{"compound": "IrRu", "space_group": "P4/mmm", "system": "(110) surface plane, t_film = 3.8 Å", "method": "PBEsol", "electron work function [eV]": 5.40}